According to optB88-vdW//rev-vdW-DF2, the reaction Al(CH3)* → Al* + CH3* on Al-terminated Al3Ti(110) precovered with 10.7 C per nm² (1.4 nm² cell) (remark: this method puts whole depositions too far uphill; the surface itself rearranges; the layer rearranges into a lower form than its reference; the layer has a lower arrangement that the search missed; may include a further rebuilding of the surface) has a ΔEr (each adsorbed species calculated separately) of 0.13 eV.
At the PBEsol on HSE06 geometries level, the Si_{Al}–V_{Al} pair in wurtzite AlN (P63mc) (charge +1, spin 3/2, about C1 symmetry) (remark: the ground state is unsure) shows an integrated spin density summed over all Al sites of 0.07 electrons, an integrated spin density summed over all N sites of 2.93 electrons and an integrated spin density summed over all Si sites of 0.00 electrons.
At the LAK on r²SCAN geometries level, an O atom (bonded to 2 In and 1 Zn; 3.34 Å from the defect) at an O vacancy holding one H (charge -1; as H on metal; the missing O was bonded to 4 In; nearest metals In at 1.7 Å, In at 2.4 Å, In at 2.5 Å, In at 2.5 Å and Zn at 2.8 Å) in indium zinc oxide (amorphous, 2 In per 1 Zn) (remark: such values missed their lab check; a learned potential made the glass; it may ionize in a larger cell; metals trap two of the electrons, and in HSE06 such forms are almost never as stable as charge +1; includes a lasting rearrangement of the glass) shows an electric quadrupole coupling constant C_Q of the O-17 nucleus of 4.19 MHz.
At the PBEsol level, the band of the antisymmetric Ru-C stretch of C bonded to O and Ru (one mode per cell) at the reacting site after the step O-Ru(C5H5)(CO)2* + H2O → O-Ru(OH)(CO)2* + CpH (earlier: RuCpEt(CO)2 binds at O-H and loses Et as C2H6) on hydroxylated α-cristobalite SiO2(101) (single silanols, 4.9 OH/nm²) (1.6 nm² cell) (remark: such values missed their lab check in r2SCAN+rVV10; the product may have lower forms; less sure, as it couples to atoms that were held) shows a harmonic frequency of 544 cm⁻¹.
According to HSE06, an O vacancy near the interface of orthorhombic HfO2(100) on amorphous SiO2 (0.4 Å into the orthorhombic HfO2 from interface 2, at a site bonded to 2 Hf) (remark: one site in one model; this method missed its lab check; includes rebonding) has a ΔQ between the relaxed geometries of charge states 0 and -2 of 9.8 amu^½ Å.
At the r2SCAN level, an N atom (bonded to 5 Ti at 2.04 to 2.11 Å; 2.2 Å from the defect's centre; 4.2 Å into the electrode from the electrode's other outer plane) at a Ti vacancy (4.2 Å into the electrode from the electrode's outer plane) in a stack of monoclinic HfO2(010) between TiN(001) electrodes with 3.7 more O per nm² (remark: one small model of the interface) shows a ground-state QTAIM charge of N of -1.71 e.
At the r²SCAN molecular dynamics level, the recoil ejection of SiCl(NH2) from the surface of reconstructed NH2,NH-terminated amorphous Si3N4 after addition of HCl at 3.4 per nm² (kick along the outward normal to the group SiCl(NH2) as a whole, which has 2 Si-N bonds to the surface and whose Si lies 1.89 Å below the highest atom, 1.16 nm² cell at 0 K) (remark: not checked against measurements; a weaker kick already tears the group apart; a learned potential made the glass; the threshold for a recoil of one of its atoms alone could be quite different) shows a critical recoil energy of 17.3 eV and a ratio of the threshold recoil energy Tth to the fixed-atom removal energy E_rem of 2.13.
According to ωB97M-V//ωB97X-D3(BJ), the gas-phase protolysis Rh(EtCp)(chd) + HI → Rh(chd)I + EtCpH (EtCpH: 1-ethylcyclopentadiene, chd: 1,3-cyclohexadiene) has a quantum tunnelling correction factor at 100 °C from the Eckart model for the highest transition state of 1, a quantum tunnelling correction factor at 200 °C from the Eckart model for the highest transition state of 1, a quantum tunnelling correction factor at 300 °C from the Eckart model for the highest transition state of 1 and a quantum tunnelling correction factor at 400 °C from the Eckart model for the highest transition state of 1.
At the RPBE//r²SCAN+rVV10 level, the reaction GeCl3* → GeCl2* + Cl* (decomposition of an adsorbed fragment; the group's Cl moves to a surface Si atom that is two bonds from its site, and its Ge atom bonds to a surface Si atom that is two bonds from its site) at the two atoms of one dimer (Si-GeCl3 and Si-Cl) on otherwise clean Si(001)-2×1 (2.36 nm² cell) (remark: not checked against measurements; the path was followed in a higher electronic state; the surface rearranged as it relaxed) shows an E_rxn of -0.82 eV.
According to r²SCAN ΔSCF on r²SCAN+rVV10 geometries, a Xe atom (no bond to the surface) of reacted XeF2 (split into Xe (with no bond to the surface) and 2 × F (on La)) on hydroxylated hexagonal La2O3(0001) (10.0 OH/nm²) (coverage 0.83 per nm²) (remark: not checked against measurements; one of several forms of this termination; the surface is metastable, as it has a lower form; other products may be lower; a little less sure, as it converged slowly) has a Xe 3d5/2 binding energy shift relative to Xe bonded to 2 F in gas-phase XeF2 of -4.94 eV and a Xe 3d5/2 final-state shift (screening part only) vs. Xe bonded to 2 F in XeF2(g) of -0.93 eV.
According to HSE06, O interstitial near the amorphous HfO2/amorphous InGa3Zn2O8 interface (0.2 Å into the amorphous InGa3Zn2O8 from interface 1, bonded to 1 Hf + 1 O + 1 Zn at charge 0, bonded to 1 Hf + 1 In + 1 Zn at charge -2, Fermi level at the VBM of amorphous InGa3Zn2O8, against O2 molecules) (remark: one site in one model; not converged with the cell's size; not checked against measurements) has a defect formation energy in charge state 0 of 1.03 eV.
According to r2SCAN, C on O's site next to Zr on Hf's site in HfO2 (Pca21) (charge +1, at a 4-fold site of O, C1 symmetry) has a C-O bond distance at the defect site of 1.448 Å and a total spin moment m_spin of 1 μ_B.
According to LAK on r²SCAN geometries, a Ga atom (bonded to 5 O; 2.11 Å from the defect) at an O vacancy (charge +2; the missing O was bonded to 2 In and 1 Ga; nearest metals Ga at 2.1 Å, In at 2.2 Å, In at 2.4 Å, Ga at 2.9 Å and Ga at 3.4 Å) in indium gallium oxide (amorphous, 1 In per 2 Ga) (remark: such values missed their lab check; a learned potential made the glass; the sign means little, as η is near 1) has a ⁷¹Ga C_Q of 7.0 MHz.
At the HSE06 on r²SCAN geometries level, an O atom (bonded to 1 In and 3 Zn; 3.76 Å from the defect) at interstitial H (charge -1; as a hydroxyl; nearest metals Zn at 2.3 Å, In at 2.4 Å, Zn at 2.5 Å, Zn at 2.6 Å and In at 3.1 Å) in indium zinc oxide (amorphous, 1 In per 2 Zn) (remark: such values missed their lab check; a learned potential made the glass; it may ionize in a larger cell; metals trap two of the electrons, and in HSE06 such forms are almost never as stable as charge +1; includes a lasting rearrangement of the glass) shows an electric quadrupole coupling constant C_Q of the O-17 nucleus of -2.70 MHz.
According to r²SCAN+rVV10//rev-vdW-DF2, the reaction Al(MeCp)* → Al* + (MeCp)* on Al-terminated D023-ZrAl3(110) (remark: this method puts whole depositions too far uphill) has a ΔEr (each adsorbed species calculated separately) of 0.04 eV.
According to LAK on r²SCAN geometries, a Ga atom (bonded to 4 O; 3.32 Å from the defect) at an O vacancy holding one H (charge +1; as H on metal; the missing O was bonded to 3 Ga; nearest metals Ga at 1.6 Å, Ga at 2.7 Å, Ga at 3.2 Å, Ga at 3.4 Å and Zn at 3.4 Å) in gallium zinc oxide (amorphous, 2 Ga per 1 Zn) (remark: such values missed their lab check; a learned potential made the glass) has a ⁷¹Ga C_Q of -28.6 MHz.
According to RPBE + harmonic transition-state theory on rescaled rev-vdW-DF2 geometries and vibrations, diffusion of subsurface N toward the Co/Si-terminated CoSi(100) surface (1.3 N atoms/nm², from its most stable site up to 2.15 Å deep to that on the surface) (remark: not checked against measurements) has a log₁₀ rate constant (s⁻¹) at 200 °C of 7.8, a log₁₀ rate constant (s⁻¹) at 300 °C of 8.7 and a log₁₀ rate constant (s⁻¹) at 400 °C of 9.4.
According to r2SCAN, the polar Pca2₁ phase of HfO2 with 6.25 cat.% Y and compensating vacancies on 1.56% of O sites, the Y filling adjacent cation planes perpendicular to b in turn (stress-free, Hf30Y2O63 cell) (remark: not checked against measurements) has a bulk modulus (Voigt–Reuss–Hill average) of 209 GPa and a shear modulus (Voigt–Reuss–Hill average) of 108 GPa.
According to HSE06, Mn on Ga's site next to Zn on Ga's site in wurtzite GaN (P63mc) (in its lowest form at each charge) (remark: not checked against measurements) has an ε(0/-1) − E_VBM at ΔV/V = -1.5% (hydrostatic) of 1.391 eV, an ε(0/-1) − E_VBM at ΔV/V = +1.5% (hydrostatic) of 1.305 eV, a thermodynamic transition level ε(0/-1) relative to the valence band maximum under -2% biaxial strain in the (001) plane of 1.322 eV, a thermodynamic transition level ε(0/-1) relative to the valence band maximum under +2% biaxial strain in the (001) plane of 1.165 eV, a defect level E(0/-1) − Ev in the most stable orientation, uniaxially stressed along [100] to -1% strain of 1.331 eV and a defect level E(0/-1) − Ev in the most stable orientation, uniaxially stressed along [100] to +1% strain of 1.328 eV.
At the PBE0-D3(BJ)//ωB97X-D3(BJ) level, the gas-phase abstraction Pt(CH3)3Cp + NH2 → Pt(CH2)(CH3)2Cp + NH3 (remark: the same calculation in ωB97M-V missed its lab check on activation energies) shows an enthalpy of activation at 298 K (doublet pathway, from separated reactants) of 6.2 kJ mol⁻¹.
According to rev-vdW-DF2, the band of the bend of OH bonded to Ga (one mode per cell) at the reacting site after the step O-SiH2(NHtBu)* + H2O → O-SiH2(OH)* + tBuNH2 (earlier: SiH2(NHtBu)2 binds at O-H and loses NHtBu as tBuNH2) on amorphous InGaZnO4 surface model (OH coverage = 6.9 nm⁻²) (1.2 nm² cell) (remark: not checked against measurements; one small patch, and a learned potential made the glass; the product may have lower forms) has a per-cell infrared absorption intensity for light polarized normal to the surface of 9.4 km/mol.
At the PBEsol level, the P adatom on the (111) surface of Cu (Fm-3m) (unreconstructed, with the B step (close-packed, with a triangular microfacet), on the vicinal (332) surface with terraces 11.7 Å wide, one P per 7.6 Å of step, with P in the terrace's middle, in an hcp hollow, bonded to 3 Cu of the terrace) shows a perpendicular distance d⊥ above the bulk-terminated terrace of 1.57 Å and a nearest P–Cu separation of 2.20 Å.
According to r²SCAN on r²SCAN+rVV10 geometries, a C atom (in C5H5; bonded to H and 2 C; one of 3 alike) of reacted MgCp2 (turned into C10H10ClMg (with Cl from the slab, on Cl and Si)) on Cl/Si0.5Ge0.5(100)-(2×1) with two Cl per dimer, one on each atom (coverage 0.82 per nm²) (remark: one random arrangement of the alloy; other products may be lower) has a ground-state QTAIM charge of C of -0.08 e and a peak-to-peak variation of the initial-state carbon 1s shift among like atoms of 0.16 eV.
According to r2SCAN, Os migration by the vacancy mechanism in Ru (P63/mmc) (on Ru's site, paired with a vacancy of Ru) (remark: not checked against measurements) has an activation energy for migration in three dimensions of 2.70 eV, an E_saddle,max (solute hops) − E_min (solute–vacancy pair) of 2.70 eV and a binding energy of the solute–vacancy pair (positive values mean binding) of 0.02 eV.